Computed values

| crystal | symmetry | theory | result | experimental value |
|---|---|---|---|---|
| RbSCN | R3m | r²SCAN | volumetric mass density 2.42 g/cm3; E_hull (compound itself excluded from the hull) 84 meV atom⁻¹; crystal binding energy relative to isolated atoms 4.49 eV/atom | - |
| orthorhombic MnSeO4 | #63 | GGA-PBE | volumetric mass density 4.01 g/cm3; E_hull (compound itself excluded from the hull) 304 meV atom⁻¹; crystal binding energy relative to isolated atoms 4.09 eV/atom | density 4.175 g/cm³ (α, NiSO4 type, X-ray density) |
| Na2Ca3Sb4 | P21 | r2SCAN+rVV10 | volumetric mass density 4.07 g/cm3; E_hull (compound itself excluded from the hull) 6 meV atom⁻¹; crystal binding energy relative to isolated atoms 3.14 eV/atom | - |
| orthorhombic Sc2Al3Si | #51 | r²SCAN | volumetric mass density 3.04 g/cm3; crystal binding energy relative to isolated atoms 4.30 eV/atom; density of states at the Fermi level 0.512 per eV per atom | - |